Simulation summary

wurtzite-structure AlN containing 8.33 at.% calcium and 8.33 at.% silicon relative to total cations, (0001) layer biaxially strained by -3%, one Al$_{40}$Ca$_{4}$Si$_{4}$N$_{48}$ quasirandom cell, no configurational averaging by r²SCAN+rVV10 -> mean q$_{B}$(Al) 2.50 e, mean q$_{B}$(Ca) 1.40 e, mean q$_{B}$(Si) 3.15 e, mean q$_{B}$(N) -2.46 e
Lu,Nb co-doped antipolar orthorhombic Pbca ZrO$_{2}$ with 6.25% Lu and 6.25% Nb on the cation sites, fully relaxed Zr$_{28}$Lu$_{2}$Nb$_{2}$O$_{64}$ supercell, one special quasi-random structure by HSE06 on r²SCAN+rVV10 geometries (remark: not checked against measurements) -> calculated energy gap (counting any defect levels) 4.72 eV
α-cristobalite SiO$_{2}$(101) slab terminated by 4.9 single Si–OH groups per nm² of surface, etch step (*O)3Si(CH3) + HCl(g) → (*O)2SiCl(CH3) + *OH (HCl breaking the Si-O back bond), supercell cross-section 1.63 nm² by HSE06-D3(BJ)//r²SCAN+rVV10 -> calculated gap between the highest occupied and lowest unoccupied levels of the thin slab before reaction, including surface states 7.56 eV, E$_{HOMO}$ − E$_{vac}$ of the slab before reaction -8.83 eV, slab LUMO energy vs. vacuum before the reaction step -1.27 eV, calculated E$_{gap}$ (thin slab, incl. surface states, TS) 6.64 eV, calculated electronic gap of the thin slab model with surface-bound products, counting surface states 7.60 eV
a-HfO$_{2}$/a-SiO$_{2}$ stack, Si atom (bonded to 3 O at 1.63 to 1.71 Å and 1 Ti at 2.67 Å; bonded to the added Ti; 1.3 Å into the amorphous SiO2 from the interface) at Ti on Hf's site (charge -3; spin moment 1 μB; at the interface) in a stack by PBEsol ΔSCF on HSE06 geometries (remark: atoms' shifts narrowly missed their lab check; one small model of the interface; includes a wider rearrangement of the stack; atoms move off their sites; the frozen core made Si's shifts 12% too large in test molecules) -> initial-state contribution to the Si 2p core-level shift relative to the same atom without the defect -1.20 eV, contribution of final-state screening to the silicon 2p XPS shift compared with the same atom without the defect -0.45 eV
wurtzite-structure GaN containing 8.33 at.% beryllium and 8.33 at.% germanium relative to total cations, fully relaxed Ga$_{40}$Be$_{4}$Ge$_{4}$N$_{48}$ supercell, one special quasi-random structure by LDA (remark: not checked against measurements) -> static dielectric constant in the c-plane, strain-clamped 9.91, κ$_{33}$ (static, fixed strain) 11.09
the gas-phase dissociative ionization e⁻ + InMe2(CF3) → InMe2 + CF3⁺ + 2 e⁻ by PBE0-D3(BJ)//ωB97X-D3(BJ) (remark: not checked against measurements) -> E$_{th}$ (thermochemical, 0 K) 11.71 eV
hydroxyl-terminated bixbyite In$_{2}$O$_{3}$(111) with 3.4 bridging OH groups per square nanometer, N atom (in C9H24HfN3; bonded to 2 C and Hf; accepting an H bond from O) of the adsorbed product of the step O-H* + Hf(NEtMe)4 → O-Hf(NEtMe)3* + HNEtMe, at a coverage of 0.56/nm² by r²SCAN ΔSCF on r²SCAN+rVV10 geometries (remark: not checked against measurements; the product may have lower forms) -> N 1s core-level shift in the initial-state approximation, referenced to N bonded to 2 C and one Hf in the free Hf(NEtMe)4 molecule -0.03 eV
otherwise H-covered 4H-SiC(000-1) with bilayer steps, reaction H(g) + CH3* → CH2* + H2(g) (abstraction by a radical) at a surface Si atom at a step's edge, a neighbouring Si bears H, 2.62 nm² cell by transition-state theory on HSE06-D3(BJ)//r²SCAN+rVV10 (remark: r2SCAN+rVV10 missed its lab check on barriers; a barrierless path may exist) -> log10 of the gas-surface reaction rate in s⁻¹ per free site at a reactant gas pressure of 1 Torr and 1100 °C 4.6, log10 of the gas-surface reaction rate in s⁻¹ per free site at a reactant gas pressure of 1 Torr and 1350 °C 4.8, log10 of the gas-surface reaction rate in s⁻¹ per free site at a reactant gas pressure of 1 Torr and 1600 °C 4.9
gallium(III) arsenide, $\mathrm{H_{i}}$-$\mathrm{V_{As}}$ associate, charge +1, spin 1/2, about Cs symmetry, nucleus: Ga with 3 As at 2.46 to 2.48 Å and 1 H at 2.79 Å, with the most spin by r²SCAN on HSE06 geometries (remark: this charge is never the stable one) -> site spin magnetisation (Voronoi-cell integration) 0.352 electrons
gaseous SnH3(OSiMe3), name: trihydrido(trimethylsiloxo)tin by ωB97M-V//ωB97X-D3(BJ) -> energy change on structural relaxation of the cation after vertical ionization -0.82 eV
gas-phase dissociative ionization e⁻ + Ru(PhEt)(cod) → Ru(PhEt)⁺ + cod + 2 e⁻, PhEt: ethylbenzene, cod: 1,5-cyclooctadiene by ωB97M-V//ωB97X-D3(BJ) (remark: not checked against measurements) -> E$_{th}$ (thermochemical, 0 K) 9.55 eV
Ir atom occupying an Ta site in amorphous Ta$_{50}$Si$_{20}$N$_{30}$, site average by r2SCAN (remark: a learned potential made the glass) -> Q$_{B}$(Ir) -1.00 e, volume enclosed by the zero-flux surfaces around Ir 20.3 Å^3, local magnetic moment of Ir 0.0 Bohr magnetons, distance from Ir to its nearest neighbor 2.07 angstrom
protolytic elimination of HCl from PtCl2(CO)2 + HCOOH to form Pt(HCOO)Cl(CO)2 in the gas phase by r²SCAN-D4//ωB97X-D3(BJ) (remark: the same calculation in ωB97M-V missed its lab check on transition metals' reaction enthalpies) -> ΔH$_{rxn}$ at 298 K 19.3 kJ mol⁻¹
SiHMe3 adsorbed on bare Ir(111), coverage 0.98 per nm², reacted: split into SiC3H9 (on Ir) and H (on Ir), 1 Si-H bond opened by rev-vdW-DF2 (remark: the same calculation in r2SCAN+rVV10 missed its lab check; other products may be lower) -> reactive adsorption energy relative to the gas-phase molecule (negative = exothermic) -1.62 eV
gas-phase ion-pair formation e⁻ + GeH3(tBu) → GeH2(tBu)⁺ + H⁻ + e⁻ by r²SCAN-D4//ωB97X-D3(BJ) (remark: not checked against measurements) -> E$_{th}$ (thermochemical, 0 K) 9.83 eV
NiSi2 (Fm-3m), free-standing 0.62 nm thick (111) film, 6 atomic layers, both faces Si-terminated and cut 0.78 Å above the next Ni layer, 300 K, current along [10-1], by projection on atomic spheres by r2SCAN (remark: a slightly lower magnetic state may exist) -> fraction of the ballistic conductance carried by layer 1 from the top (Si) 13.9 %, fraction of the ballistic conductance carried by layer 2 from the top (Ni) 30.9 %, fraction of the ballistic conductance carried by layer 3 from the top (Si) 5.2 %
CH$_{4}$* on Si-terminated t-MoSi$_{2}$(112) by r²SCAN+rVV10//rev-vdW-DF2 (remark: the same calculation in rev-vdW-DF2 missed its lab check) -> adsorption energy ΔE$_{ads}$ (exothermic negative) -0.14 eV
gas-phase dissociative ionization e⁻ + Fe(dmbd)(CO)2 → Fe(dmbd)(CO) + CO⁺ + 2 e⁻, dmbd: 2,3-dimethylbutadiene by r²SCAN-D4//ωB97X-D3(BJ) (remark: not checked against measurements; a ground state's spin is unsure) -> E$_{th}$ (thermochemical, 0 K) 15.48 eV
V(110) substrate with a pseudomorphic Pt coating by PBEsol (remark: the same calculation in r2SCAN+rVV10 missed its lab check on wetting) -> energy per atom to add ML 1, referenced to strain-free bulk metal (negative if wetting) -1.01 eV, ΔE$_{f}$ (ML 2) per atom vs. unstrained bulk metal 0.28 eV, ΔE$_{f}$ (ML 3) per atom vs. unstrained bulk metal 0.35 eV, γ(1 ML/substrate) − γ(bare substrate), with μ$_{metal}$ = E$_{bulk}$ -2.62 J m⁻², first-monolayer subsurface energy relative to the surface overlayer, per atom (negative if burial is favoured) 0.70 eV
gas-phase reaction MoMe6 + H2O → MoMe5(OH) + CH4 by transition-state theory on CCSD(T)//PBE0-D3(BJ) (remark: not checked against measurements; the barrier from the reactants' complex may be much higher) -> common logarithm of the pseudo-unimolecular rate constant in s⁻¹ at 200 °C with the co-reactant at 100 Pa -4.8, common logarithm of the pseudo-unimolecular rate constant in s⁻¹ at 300 °C with the co-reactant at 100 Pa -3.6, common logarithm of the pseudo-unimolecular rate constant in s⁻¹ at 400 °C with the co-reactant at 100 Pa -2.7
copper (Fm$\bar{3}$m), pair of substitutional Al and Mn atoms on the Cu sublattice, separated by 4.40 Å, their lattice sites by 4.37 Å, 2 host atoms adjacent to both, 108-site supercell by r2SCAN -> shortest Mn-Cu interatomic distance 2.55 angstrom, displacement of Mn from the ideal lattice site 0.01 angstrom
N on O's site in amorphous Ga-Zn oxide (Ga:Zn = 1:5), at an O site originally bonded to Ga at 1.80 Å, Ga at 1.82 Å, Zn at 1.96 Å by HSE06 (relaxed in HSE06) (remark: a learned potential made the glass; not checked against measurements, and a related check on crystals missed; one site in one model; includes a lasting rearrangement of the glass) -> (0/+) defect level below the bottom of the conduction band 1.67 eV, (-/+) defect level above the top of the valence band 1.41 eV, (0/+) defect level above the top of the valence band 0.92 eV
amorphous InGaZnO4, Zn atom (bonded to 4 O at 1.89 to 2.05 Å), defect-free, quenched sample 3 by r2SCAN (remark: such values missed their lab check; a learned potential made the glass) -> ⁶⁷Zn quadrupole coupling constant (C_Q) 17.8 MHz, η (EFG) 0.56
clean Mo(110), reaction AcOH → C2H3O2* + H* (by C-H scission; AcOH = acetic acid), simulation cell cross-section 1.12 nm² by rev-vdW-DF2//r²SCAN+rVV10 (remark: r2SCAN+rVV10 missed its lab check on barriers) -> transition-state level, with the zero of energy at the separated reactants -1.01 eV
hydroxylated wurtzite ZnO(0001), with 5.6 bridging OH per nm², surface O atom (bonded to 3 Zn, and to Zn of the adsorbate; level with the adsorbate-free surface's top heavy atom) beside the adsorbed product of the step O-H* + ZnEt2 → O-ZnEt* + C2H6, coverage 0.92 per nm² by r²SCAN on r²SCAN+rVV10 geometries (remark: the slab has an unscreened polarization field; the product may have lower forms) -> ground-state QTAIM charge of O -1.25 e, Bader atomic charge q(O) in the core-hole final state, hole charge counted -0.80 e
polar orthorhombic (Pca21) Hf0.5Zr0.5O2 with Nd on 12.5% of the cation sites and compensating vacancies on 3.12% of the O sites, stress-free, one quasi-random Hf14Zr14Nd4O62 cell, lowest unconstrained path found for polarization reversal in 32 formula units by HSE06 on r²SCAN+rVV10 geometries (remark: not checked against measurements) -> polarization switching barrier 66.9 meV per formula unit
the intermediate in the aqueous cleavage of the Si-H bond of Si(OSiH3)3-H (a cluster model of silicon's native oxide) by two HF, 3 further explicit waters, etchant at 1 mol/L, its parts already together, associative path; at this point: adduct by ωB97M-V/SMD//B3LYP-D4 -> Wiberg index of the scissile Si–H bond to the leaving group 0.83, IAO atomic charge at the Si centre 1.65 e, IAO partial charge of the leaving hydrogen atom -0.22 e, Si-F WBO (newly formed bond) 0.45
heterostructure of monolayer MoS$_{2}$ on polar monolayer CuInP$_{2}$Se$_{6}$, 2×2-on-1×1 heterostructure, misfit strain in the polar layer, its Cu side in contact, its dipole directed toward MoS$_{2}$ by rev-vdW-DF2 with spin-orbit coupling (remark: not checked against measurements) -> energy of the MoS$_{2}$ valence-band top with respect to the polar layer's valence-band top -0.602 eV, top of the MoS$_{2}$ valence band referred to the vacuum level under the polar layer -6.304 eV, CB offset of MoS$_{2}$ measured from the polar layer's CB edge 0.079 eV, E$_{CB}$ of MoS$_{2}$ on the vacuum scale (zero in the vacuum beneath the polar layer) -4.623 eV
fluorinated monoclinic HfO$_{2}$($\bar{1}$11) surface at a F coverage of 18.3 nm⁻², top Hf atom (originally bonded to already come out onto the surface, 6.3 Å from its site, and has 6 F) carrying 3 NH2 (the surface has 3 F fewer), reconstructed surface, 1.31 nm² cell by r²SCAN+rVV10 (remark: the surface has many rebuilt forms, and lower ones may exist; the surface is metastable, as it has a lower form) -> net Bader charge on the Hf atom 2.70 e, total Bader charge on the ligands -1.67 e, outward displacement Δz of the hafnium atom -0.69 angstrom, shortest bond length between the Hf atom and the surface 2.21 angstrom, number of bonds still linking the Hf atom to the surface 1
gas-phase dissociative ionization e⁻ + Se(iPr) → Se⁺ + iPr + 2 e⁻ by PBE0-D3(BJ)//ωB97X-D3(BJ) (remark: not checked against measurements) -> E$_{th}$ (thermochemical, 0 K) 12.26 eV
AlB2-type vanadium diboride, r2SCAN-optimized geometry by PBEsol -> resistivity–mean free path product for transport along a, constant-λ approximation 7.66 ×10⁻¹⁶ Ω m², (ρ₀λ)_c, constant mean free path 6.25 ×10⁻¹⁶ Ω m², resistivity-mean free path product ρλ in the constant-λ approximation (from the orientationally averaged conductivity) 7.12 ×10⁻¹⁶ Ω m²
surface reaction CH$_{3}$CH(CH$_{3}$)C(CH$_{3}$)CH$_{3}$_ads → CH$_{3}$C(CH$_{3}$)C(CH$_{3}$)CH$_{3}$_ads + H_ads on single-crystal Ru(10$\bar{1}$1) by rev-vdW-DF2 (remark: this method missed its lab check) -> forward barrier E$_{a}$,fwd, referenced to the adsorbed reactant 0.01 eV